Calculated properties

Task: estimate the HSE06 hybrid DFT result for an Al-for-Si substitution in orthorhombic barium orthothiosilicate (Ba₂SiS₄) (space group Ama2) (on 1 of 4 sublattice sites) (remark: doubtful: the run may have ended in a false, metastable or unconverged electronic or spin state).
Answer: computed energy gap between occupied and unoccupied states 0.000 eV

Q: What does PET-MAD-S 1.6 (machine-learned potential) give for monoclinic Pd₇V₅(100) (space group C2/m) (slab thickness = 12.2 Å)?
A: The surface energy per unit area is 2.19 J/m^2.

Task: estimate the r2SCAN meta-GGA result for N substituting for O (site 1 of 4) in Nb2TiVO8 (space group Imm2) (1 in 24).
Answer: substitution energy 3.12 eV

Task: estimate the rVV10 result for zincblende copper monoiodide(110) (slab thickness = 12.6 Å) (remark: doubtful: it includes the strain energy of another functional's geometry).
Answer: surface energy per unit area 0.28 J/m^2

Q: What does PET-OMat-S (machine-learned potential) give for a P-for-Si substitution (site 5 of 8) in orthorhombic CGeSi₈ (space group Imm2) (on 1 of 40 sublattice sites)?
A: The substitution energy is -0.20 eV.

Q: What does HSE06 hybrid DFT give for a neutral H interstitial in Hf6ZrN7 (space group C2/m) (42-atom cell, from the pure elements) (remark: doubtful: it includes the strain energy of another functional's geometry)?
A: The formation energy E_f is 1.31 eV.

Task: estimate the HSE06 hybrid DFT result for monoclinic Ge₅S₂Se₂Te (space group Cm).
Answer: computed maximum bandgap in the neighbourhood of the Fermi energy 0.407 eV and computed energy gap between occupied and unoccupied states 0.407 eV

Task: estimate the r2SCAN meta-GGA result for the (100) surface of LaSc2Rh9 (space group C2/m) (8.4 Å film).
Answer: workfunction 4.35 eV

Task: estimate the AM05 result for the (110) surface of Rh7Al3 (space group C2/m) (7.8 Å film).
Answer: electronic density of states near the Fermi level (within about 0.2 eV) 0.984 states/eV per atom

Task: estimate the BLYP result for La substituting for Hf in Co2HfSi2 (space group I4/mmm) (1 in 5) (remark: doubtful: it includes the strain energy of another functional's geometry).
Answer: substitution energy 0.52 eV

Q: What does MS-PBEl give for a neutral Sb-site vacancy in rhombohedral Au₂GeSb (space group R-3m) (relative to the pure elements, supercell of 28 atoms) (remark: doubtful: it includes the strain energy of another functional's geometry)?
A: The formation energy E_f is 1.69 eV.

Task: estimate the HSE06 hybrid DFT result for triclinic AuGa₂Mg₁₁Zn₂ (space group P1) (far configuration).
Answer: electronic density of states near the Fermi level (within about 0.4 eV) 0.323 states/eV per atom

Q: What does r2SCAN meta-GGA give for cubic beryllium peroxide (BeO₂) (space group Pa-3)?
A: The formation energy from the elements is -1.56 eV per atom.

Task: estimate the DFT (PBEsol) result for an As-for-Cu substitution in chalcopyrite BCuS₂ (with 10% arsenic).
Answer: a-axis lattice constant 5.027 Å, unit-cell parameter c 8.906 Å, mean dopant-site bond length (CN = 4) 2.436 Å and ΔV/V (per-atom volumes) 2.207 %

Q: What does PBEsol+U give for monoclinic Ba₂O₉V₃ (space group P2₁)?
A: The largest local magnetic moment (spin contribution) is 1.007 μB.

Task: estimate the HSE03 result for the (110) surface of Y4ScAg5 (space group P4/mmm) (9.9 Å film).
Answer: workfunction 3.30 eV

Task: estimate the DFT (PBEsol) result for rhombohedral AlGa₂InO₆(11-20) (space group R-3) (slab thickness = 7.8 Å).
Answer: EA 5.18 eV

Task: estimate the PBEsol+D3 result for monoclinic AlIn₃O₆ (space group Cm) (remark: doubtful: it includes the strain energy of another functional's geometry).
Answer: formation energy from the elements -1.92 eV per atom

Task: estimate the BEEF-vdW result for the (11-20) surface of Sr2SbBr (space group R-3m) (4.7 Å film).
Answer: E_vac − E_VBM 4.01 eV

Q: What does BEEF-vdW give for monoclinic As₂In₂ORb₂(010) (space group C2/m) (slab thickness = 10.7 Å)?
A: The computed bandgap energy is 0.70 eV.

Task: estimate the DFT-LDA result for LaZnAl (space group C2/m).
Answer: computed bandgap energy 0.00 eV

Task: estimate the r2SCAN meta-GGA result for cubic BaMg₃ (space group Fm-3m).
Answer: electronic density of states near the Fermi level (within about 0.2 eV) 0.779 states/eV per atom

Q: What does DFT (PBEsol) give for trigonal CsHNaP(11-20) (space group P3m1) (slab thickness = 20.3 Å)?
A: The E_vac − E_VBM is 2.93 eV.

Q: What does DFT (PBEsol) give for Sn2Ge5Se5Te2 (space group Imm2)?
A: The average volume per atom is 24.5 Å³ per atom.

Q: What does DFT-LDA give for the (001) surface of Hf2RuAu6 (space group C2/m) (18.5 Å film) (remark: doubtful: it includes the strain energy of another functional's geometry)?
A: The surface energy per unit area is 2.11 J/m^2.

Task: estimate the DFT (PBEsol) result for rhombohedral IrRu₄ (space group R-3m).
Answer: formation energy from the elements 0.06 eV per atom

Q: What does DFT (PBEsol) give for a Bi-for-Mo substitution (site 3 of 3) in monoclinic Mo₃Se₈Ta (space group Pm) (on 1 of 6 sublattice sites) (remark: doubtful: it includes the strain energy of another functional's geometry)?
A: The substitution energy is 3.94 eV.

Task: estimate the DD-r²SCANH result for monoclinic Al₃AsInSb₃ (space group Pm).
Answer: computed maximum bandgap in the neighbourhood of the Fermi energy 0.979 eV and computed energy gap between occupied and unoccupied states 0.979 eV

Q: What does DFT (PBEsol) give for tetragonal Al₂Cu₂Pd₂TiZr (space group P-4m2)?
A: The R at 589 nm is 49.59 %, the refractive index at 589 nm is 2.743, the imaginary part of the refractive index at 589 nm is 2.785, the refractive index at 193 nm is 1.212 and the imaginary part of the refractive index at 193 nm is 2.255.

Q: What does DFT (PBEsol) give for the (010) surface of NiCu5Al4 (space group Cm) (4.1 Å film)?
A: The workfunction is 4.65 eV.

Task: estimate the AM05 result for tetragonal Nb₂RuTa₂(001) (space group I4/mmm) (slab thickness = 16.3 Å) (remark: doubtful: it includes the strain energy of another functional's geometry).
Answer: surface energy per unit area 3.57 J/m^2

Q: What does HSE06 hybrid DFT give for tetragonal GaNSr(100) (space group P4/nmm) (slab thickness = 9.4 Å)?
A: The computed bandgap energy is 0.00 eV.